Computed values

Compound, Space group, Method, Result
Al2BiLaO6, "Imm2, no. 44", r2SCAN shifted to the HSE06 gap+SOC, refractive index at long wavelengths 2.19; electronic permittivity 4.80; refractive index at 589 nm 2.26; birefringence at long wavelengths 0.042; birefringence at 589 nm 0.049; Abbe number 26
PdMnAgO4, "Imma, no. 74", r2SCAN+U shifted to the HSE06 gap, refractive index at long wavelengths 2.90; electronic permittivity 8.40; refractive index at 589 nm 3.58; birefringence at long wavelengths 0.227; birefringence at 589 nm 0.361; onset of direct absorption at 1 per μm 1.91 eV
FeK3Rb3Br8, "C2/m, no. 12", r2SCAN+U+rVV10 shifted to the HSE06 gap, refractive index at long wavelengths 1.63; electronic permittivity 2.64; refractive index at 589 nm 1.65; birefringence at long wavelengths 0.008; birefringence at 589 nm 0.009; Abbe number 34
Pb2BO3Br, "P321, no. 150", r2SCAN shifted to the HSE06 gap+SOC, refractive index at long wavelengths 2.04; electronic permittivity 4.15; refractive index at 589 nm 2.12; birefringence at long wavelengths 0.024; birefringence at 589 nm 0.030; Abbe number 17
SrCu2CdF8, I-4, r2SCAN shifted to the HSE06 gap, refractive index at long wavelengths 1.51; electronic permittivity 2.29; refractive index at 589 nm 1.52; birefringence at long wavelengths 0.049; birefringence at 589 nm 0.053; Abbe number 69
Mg9Fe3Al8Si12O48, P1, r2SCAN+U shifted to the HSE06 gap, refractive index at long wavelengths 1.71; electronic permittivity 2.94; refractive index at 589 nm 1.73; birefringence at long wavelengths 0.003; birefringence at 589 nm 0.004; Abbe number 71
Mn3Co3Cu2O16, "Cm, no. 8", r2SCAN+U shifted to the HSE06 gap, refractive index at long wavelengths 3.34; electronic permittivity 11.2; refractive index at 589 nm 3.38; birefringence at long wavelengths 0.363; birefringence at 589 nm 0.026; onset of direct absorption at 1 per μm 1.45 eV
OsCrRbO6, "P312, no. 149", r2SCAN shifted to the HSE06 gap, refractive index at long wavelengths 2.82; electronic permittivity 7.95; refractive index at 589 nm 2.01; birefringence at long wavelengths 1.027; birefringence at 589 nm 0.777; onset of direct absorption at 1 per μm 1.26 eV
RuAs4, "P2_1/c, no. 14", r2SCAN shifted to the HSE06 gap, refractive index at long wavelengths 4.34; electronic permittivity 18.8; refractive index at 589 nm 4.91; birefringence at long wavelengths 0.335; birefringence at 589 nm 0.428; onset of direct absorption at 1 per μm 0.96 eV
PdRb2Sb2, "Cmcm, no. 63", r2SCAN+rVV10 shifted to the HSE06 gap, refractive index at long wavelengths 3.08; electronic permittivity 9.50; refractive index at 589 nm 3.82; birefringence at long wavelengths 0.343; birefringence at 589 nm 1.282; onset of direct absorption at 1 per μm 1.56 eV
Na2BaBr4, Cmcm, r2SCAN+rVV10 shifted to the HSE06 gap, refractive index at long wavelengths 1.76; electronic permittivity 3.08; refractive index at 589 nm 1.79; birefringence at long wavelengths 0.027; birefringence at 589 nm 0.029; Abbe number 35
PbAg4Cl6, "Cm, no. 8", r2SCAN+rVV10 shifted to the HSE06 gap, refractive index at long wavelengths 2.09; electronic permittivity 4.39; refractive index at 589 nm 2.17; birefringence at long wavelengths 0.071; birefringence at 589 nm 0.080; Abbe number 20